Simulation summary

Calculations on indium-doped Hf₀.₅Zr₀.₅O₂ in the polar Pca2_1 phase, In on 18.8% of cation sites with compensating V_O on 4.69% of O sites (mechanically free, single Hf₁₃Zr₁₃In₆O₆₁ SQS, monodomain, long axis as 1, polarization as 3, sign of P taken from the fluorite reference) with PBEsol (remark: not checked against measurements; the polar phase is strongly distorted; a more distorted form of the stress-free polar phase is lower) yield a piezoelectric stress constant e33 of -0.49 C/m², a piezoelectric stress constant e31 of -0.29 C/m², a piezoelectric stress constant e32 of -0.82 C/m², a piezoelectric stress constant e15 of -0.02 C/m² and a piezoelectric stress constant e24 of 0.66 C/m². With r2SCAN, we obtain for wurtzite AlN with Ga on 50% of the cation sites (stress-free, one quasi-random Al24Ga24N48 cell, single domain) (remark: not checked against measurements) a piezoelectric stress constant e33 of 1.03 C/m², a piezoelectric stress constant e31 of -0.48 C/m², a piezoelectric stress constant e15 of -0.31 C/m² and a piezoelectric stress constant e31,f of a clamped thin film of -0.74 C/m². With r2SCAN, we obtain for wurtzite AlN containing 33.3 at.% lutetium relative to total cations ((0001) monodomain film, in-plane biaxial strain -3%, a single quasi-random Al₃₂Lu₁₆N₄₈ configuration) (remark: not checked against measurements) a piezoelectric stress constant e33 of 1.25 C/m², a piezoelectric stress constant e31 of -0.73 C/m², a piezoelectric stress constant e15 of -0.56 C/m² and a piezoelectric stress constant e31,f of a clamped thin film of -1.29 C/m². Calculations on europium-doped Hf₀.₅Zr₀.₅O₂ in the polar Pca2_1 phase, Eu on 6.25% of cation sites with compensating V_O on 1.56% of O sites (mechanically free, single Hf₁₅Zr₁₅Eu₂O₆₃ SQS, monodomain, long axis as 1, polarization as 3, sign of P taken from the fluorite reference) with r2SCAN (remark: not checked against measurements) yield a piezoelectric stress constant e33 of -1.37 C/m², a piezoelectric stress constant e31 of -1.64 C/m², a piezoelectric stress constant e32 of -1.64 C/m², a piezoelectric stress constant e15 of -0.27 C/m² and a piezoelectric stress constant e24 of 0.64 C/m². Calculations on barium-doped HfO₂ in the polar Pca2_1 phase, Ba on 3.12% of cation sites with compensating V_O on 1.56% of O sites (film orientation (111), biaxial strain 0%, alloy model: one Hf₃₁BaO₆₃ SQS, domain state: single, tensor axes: 1 = long axis, 3 = P direction from the fluorite reference) with PBEsol (remark: not checked against measurements) yield a piezoelectric stress constant e33 of -1.37 C/m², a piezoelectric stress constant e31 of -1.55 C/m², a piezoelectric stress constant e32 of -1.56 C/m², a piezoelectric stress constant e15 of -0.25 C/m² and a piezoelectric stress constant e24 of 0.59 C/m². With PBEsol, we obtain for wurtzite AlN with Si on 2.08% of the cation sites and C on 2.08% of the anion sites (stress-free, one quasi-random Al47SiCN47 cell, single domain) (remark: not checked against measurements) a piezoelectric stress constant e33 of 1.59 C/m², a piezoelectric stress constant e31 of -0.64 C/m², a piezoelectric stress constant e15 of -0.34 C/m² and a piezoelectric stress constant e31,f of a clamped thin film of -1.11 C/m². Calculations on ZrO₂:(Gd,Nb) in the polar Pca2₁ phase, on 6.25% and 6.25% of cation sites respectively (mechanically free, single Zr₂₈Gd₂Nb₂O₆₄ SQS, monodomain, long axis as 1, polarization as 3, sign of P taken from the fluorite reference) with PBEsol (remark: not checked against measurements) yield a piezoelectric stress constant e33 of -1.68 C/m², a piezoelectric stress constant e31 of -1.77 C/m², a piezoelectric stress constant e32 of -1.87 C/m², a piezoelectric stress constant e15 of -0.27 C/m² and a piezoelectric stress constant e24 of 0.85 C/m². With LDA, we obtain for wurtzite AlN:Hf with 6.25% cation-site substitution and 2.08% of cation sites vacant for charge compensation (zero stress, single Al₄₄Hf₃N₄₈ SQS, monodomain state) (remark: not checked against measurements) a piezoelectric stress constant e33 of 1.87 C/m², a piezoelectric stress constant e31 of -0.63 C/m², a piezoelectric stress constant e15 of -0.37 C/m² and a piezoelectric stress constant e31,f of a clamped thin film of -1.32 C/m². With PBEsol, we obtain for aluminum-doped Hf₀.₅Zr₀.₅O₂ in the polar Pca2_1 phase, Al on 6.25% of cation sites with compensating V_O on 1.56% of O sites (mechanically free, single Hf₁₅Zr₁₅Al₂O₆₃ SQS, monodomain, long axis as 1, polarization as 3, sign of P taken from the fluorite reference) (remark: not checked against measurements) a piezoelectric stress constant e33 of -1.39 C/m², a piezoelectric stress constant e31 of -1.70 C/m², a piezoelectric stress constant e32 of -1.68 C/m², a piezoelectric stress constant e15 of -0.33 C/m² and a piezoelectric stress constant e24 of 0.98 C/m². With PBEsol, we obtain for wurtzite GaN containing 41.7 at.% erbium relative to total cations (zero stress, single Ga₂₈Er₂₀N₄₈ SQS, monodomain state) (remark: not checked against measurements) a piezoelectric stress constant e33 of 1.90 C/m², a piezoelectric stress constant e31 of -0.58 C/m², a piezoelectric stress constant e15 of -0.30 C/m² and a piezoelectric stress constant e31,f of a clamped thin film of -1.79 C/m². Calculations on orthorhombic (oIII, Pca2_1) HfO₂ with 3.12% of its oxygen sites left vacant without charge compensation ((001) film, biaxial misfit strain -2%, Hf₃₂O₆₂ computational cell, one domain, axis 1 longest, P defined relative to fluorite and pointing along axis 3) with r²SCAN+rVV10 (remark: not checked against measurements) yield a piezoelectric stress constant e33 of -1.12 C/m², a piezoelectric stress constant e31 of -0.88 C/m², a piezoelectric stress constant e32 of -1.49 C/m², a piezoelectric stress constant e15 of -0.02 C/m² and a piezoelectric stress constant e24 of 0.79 C/m². With PBEsol, we obtain for wurtzite AlN with Lu on 16.7% of the cation sites ((0001) film at +1% biaxial strain, one quasi-random Al40Lu8N48 cell, single domain) (remark: not checked against measurements) a piezoelectric stress constant e33 of 2.20 C/m², a piezoelectric stress constant e31 of -0.69 C/m², a piezoelectric stress constant e15 of -0.26 C/m² and a piezoelectric stress constant e31,f of a clamped thin film of -1.76 C/m². Calculations on wurtzite AlN with 16.7% Mg and 16.7% Si on the cation sublattice ((0001) monodomain film, in-plane biaxial strain -2%, a single quasi-random Al₃₂Mg₈Si₈N₄₈ configuration) with LDA (remark: not checked against measurements) yield a piezoelectric stress constant e33 of 1.22 C/m², a piezoelectric stress constant e31 of -0.76 C/m², a piezoelectric stress constant e15 of -0.51 C/m² and a piezoelectric stress constant e31,f of a clamped thin film of -1.11 C/m². Calculations on ZrO₂:(Ba,Ta) in the polar Pca2₁ phase, on 3.12% and 6.25% of cation sites respectively (mechanically free, single Zr₂₉Ta₂BaO₆₄ SQS, monodomain, long axis as 1, polarization as 3, sign of P taken from the fluorite reference) with r2SCAN (remark: not checked against measurements) yield a piezoelectric stress constant e33 of -1.64 C/m², a piezoelectric stress constant e31 of -2.42 C/m², a piezoelectric stress constant e32 of -1.97 C/m², a piezoelectric stress constant e15 of -0.29 C/m² and a piezoelectric stress constant e24 of 0.83 C/m². Calculations on magnesium-doped Hf₀.₅Zr₀.₅O₂ in the polar Pca2_1 phase, Mg on 3.12% of cation sites with compensating V_O on 1.56% of O sites (film orientation (001), biaxial strain -2%, alloy model: one Zr₁₆Hf₁₅MgO₆₃ SQS, domain state: single, tensor axes: 1 = long axis, 3 = P direction from the fluorite reference) with r²SCAN+rVV10 (remark: not checked against measurements; functionals disagree widely) yield a piezoelectric stress constant e33 of -0.65 C/m². Calculations on wurtzite ZnO with 8.33% Na and 8.33% Y on the cation sublattice (zero stress, single Zn₄₀Na₄Y₄O₄₈ SQS, monodomain state) with r2SCAN (remark: not checked against measurements) yield a piezoelectric stress constant e33 of 1.54 C/m², a piezoelectric stress constant e31 of -0.71 C/m², a piezoelectric stress constant e15 of -0.50 C/m² and a piezoelectric stress constant e31,f of a clamped thin film of -1.68 C/m². Calculations on Ce-substituted Pca2₁ ZrO₂, 6.25% of cation sites (film orientation (001), biaxial strain 0%, alloy model: one Zr₃₀Ce₂O₆₄ SQS, domain state: single, tensor axes: 1 = long axis, 3 = P direction from the fluorite reference) with LDA (remark: not checked against measurements) yield a piezoelectric stress constant e33 of -1.89 C/m², a piezoelectric stress constant e31 of -1.12 C/m², a piezoelectric stress constant e32 of -1.72 C/m², a piezoelectric stress constant e15 of -0.13 C/m² and a piezoelectric stress constant e24 of 0.78 C/m². Calculations on polar orthorhombic (Pca21) Hf0.5Zr0.5O2 with Ba on 6.25% of the cation sites and Ta on 12.5% of the cation sites (stress-free, one quasi-random Hf13Zr13Ta4Ba2O64 cell, single domain, axis 1 the long one and 3 along the polarization as counted from fluorite) with HSE06 (remark: not checked against measurements) yield a piezoelectric stress constant e33 of -2.05 C/m², a piezoelectric stress constant e31 of -3.52 C/m², a piezoelectric stress constant e32 of -2.50 C/m², a piezoelectric stress constant e15 of -0.53 C/m² and a piezoelectric stress constant e24 of 0.34 C/m². Calculations on wurtzite AlN with 8.33% Ga and 8.33% La on the cation sublattice (zero stress, single Al₄₀Ga₄La₄N₄₈ SQS, monodomain state) with PBEsol (remark: not checked against measurements) yield a piezoelectric stress constant e33 of 1.58 C/m², a piezoelectric stress constant e31 of -0.58 C/m², a piezoelectric stress constant e15 of -0.51 C/m² and a piezoelectric stress constant e31,f of a clamped thin film of -1.13 C/m². With LDA, we obtain for wurtzite AlN with 8.33% Zn and 8.33% Si on the cation sublattice (zero stress, single Al₄₀Zn₄Si₄N₄₈ SQS, monodomain state) (remark: not checked against measurements) a piezoelectric stress constant e33 of 1.54 C/m², a piezoelectric stress constant e31 of -0.64 C/m², a piezoelectric stress constant e15 of -0.36 C/m² and a piezoelectric stress constant e31,f of a clamped thin film of -1.11 C/m². Calculations on wurtzite AlN with 8.33% Mg and 8.33% Si on the cation sublattice ((0001) monodomain film, in-plane biaxial strain +1%, a single quasi-random Al₄₀Mg₄Si₄N₄₈ configuration) with LDA (remark: not checked against measurements) yield a piezoelectric stress constant e33 of 1.85 C/m², a piezoelectric stress constant e31 of -0.60 C/m², a piezoelectric stress constant e15 of -0.30 C/m² and a piezoelectric stress constant e31,f of a clamped thin film of -1.24 C/m². Calculations on wurtzite Al0.75Sc0.25N with Y on 4.17% of the cation sites (stress-free, one quasi-random Al34Sc12Y2N48 cell, single domain) with HSE06 (remark: not checked against measurements) yield a piezoelectric stress constant e33 of 2.27 C/m², a piezoelectric stress constant e31 of -0.72 C/m², a piezoelectric stress constant e15 of -0.29 C/m² and a piezoelectric stress constant e31,f of a clamped thin film of -1.95 C/m². With r2SCAN, we obtain for wurtzite Al0.67Sc0.33N with Hf on 6.25% of the cation sites and compensating vacancies on 2.08% of the cation sites (stress-free, one quasi-random Al28Sc16Hf3N48 cell, single domain) (remark: not checked against measurements) a piezoelectric stress constant e33 of 2.57 C/m², a piezoelectric stress constant e31 of -0.63 C/m², a piezoelectric stress constant e15 of -0.19 C/m² and a piezoelectric stress constant e31,f of a clamped thin film of -2.33 C/m². Calculations on chromium-doped HfO₂ in the polar Pca2_1 phase, Cr on 6.25% of cation sites with compensating V_O on 1.56% of O sites (mechanically free, single Hf₃₀Cr₂O₆₃ SQS, monodomain, long axis as 1, polarization as 3, sign of P taken from the fluorite reference) with r2SCAN (remark: not checked against measurements) yield a piezoelectric stress constant e33 of -1.37 C/m², a piezoelectric stress constant e31 of -1.58 C/m², a piezoelectric stress constant e32 of -1.25 C/m², a piezoelectric stress constant e15 of -0.30 C/m² and a piezoelectric stress constant e24 of 0.52 C/m². Calculations on wurtzite AlN containing 33.3 at.% neodymium relative to total cations (zero stress, single Al₃₂Nd₁₆N₄₈ SQS, monodomain state) with LDA (remark: not checked against measurements) yield a piezoelectric stress constant e33 of 1.68 C/m², a piezoelectric stress constant e31 of -0.87 C/m², a piezoelectric stress constant e15 of -0.66 C/m² and a piezoelectric stress constant e31,f of a clamped thin film of -1.68 C/m². Calculations on wurtzite Al₀.₆₇Sc₀.₃₃N in which Ca replaces 6.25% of the cations and 2.08% of the N sites are left vacant for charge compensation (zero stress, single Al₂₉Sc₁₆Ca₃N₄₇ SQS, monodomain state) with r²SCAN+rVV10 (remark: not checked against measurements) yield a piezoelectric stress constant e33 of 2.47 C/m², a piezoelectric stress constant e31 of -0.61 C/m², a piezoelectric stress constant e15 of -0.32 C/m² and a piezoelectric stress constant e31,f of a clamped thin film of -2.12 C/m². Calculations on gadolinium-doped HfO₂ in the polar Pca2_1 phase, Gd on 6.25% of cation sites with compensating V_O on 1.56% of O sites (film orientation (111), biaxial strain +2%, alloy model: one Hf₃₀Gd₂O₆₃ SQS, domain state: single, tensor axes: 1 = long axis, 3 = P direction from the fluorite reference) with r2SCAN (remark: not checked against measurements) yield a piezoelectric stress constant e33 of -1.64 C/m², a piezoelectric stress constant e31 of -3.24 C/m², a piezoelectric stress constant e32 of -2.02 C/m², a piezoelectric stress constant e15 of -0.56 C/m² and a piezoelectric stress constant e24 of 0.57 C/m². Calculations on scandium-doped HfO₂ in the polar Pca2_1 phase, Sc on 6.25% of cation sites with compensating V_O on 1.56% of O sites (film orientation (001), biaxial strain -1%, alloy model: one Hf₃₀Sc₂O₆₃ SQS, domain state: single, tensor axes: 1 = long axis, 3 = P direction from the fluorite reference) with r2SCAN (remark: not checked against measurements) yield a piezoelectric stress constant e33 of -0.83 C/m², a piezoelectric stress constant e31 of -1.17 C/m², a piezoelectric stress constant e32 of -1.31 C/m², a piezoelectric stress constant e15 of -0.14 C/m² and a piezoelectric stress constant e24 of 0.68 C/m². Calculations on wurtzite GaN with 8.33% Li and 8.33% P on the cation sublattice (zero stress, single Ga₄₀Li₄P₄N₄₈ SQS, monodomain state) with HSE06 (remark: not checked against measurements; functionals disagree widely) yield a piezoelectric stress constant e33 of 0.31 C/m². Calculations on wurtzite AlN with 25% Mg and 25% Sn on the cation sublattice (zero stress, single Al₂₄Mg₁₂Sn₁₂N₄₈ SQS, monodomain state) with HSE06 (remark: not checked against measurements) yield a piezoelectric stress constant e33 of 1.56 C/m², a piezoelectric stress constant e31 of -0.60 C/m², a piezoelectric stress constant e15 of -0.38 C/m² and a piezoelectric stress constant e31,f of a clamped thin film of -1.14 C/m². With r²SCAN+rVV10, we obtain for wurtzite AlN with B on 4.17% of the cation sites ((0001) film at +1% biaxial strain, one quasi-random Al46B2N48 cell, single domain) (remark: not checked against measurements) a piezoelectric stress constant e33 of 1.67 C/m², a piezoelectric stress constant e31 of -0.51 C/m², a piezoelectric stress constant e15 of -0.19 C/m² and a piezoelectric stress constant e31,f of a clamped thin film of -1.01 C/m². Calculations on lanthanum-doped ZrO₂ in the polar Pca2_1 phase, La on 6.25% of cation sites with compensating V_O on 1.56% of O sites (film orientation (111), biaxial strain -3%, alloy model: one Zr₃₀La₂O₆₃ SQS, domain state: single, tensor axes: 1 = long axis, 3 = P direction from the fluorite reference) with r2SCAN (remark: not checked against measurements) yield a piezoelectric stress constant e33 of -2.30 C/m², a piezoelectric stress constant e31 of -0.48 C/m², a piezoelectric stress constant e32 of -2.96 C/m², a piezoelectric stress constant e15 of 0.11 C/m² and a piezoelectric stress constant e24 of 1.07 C/m².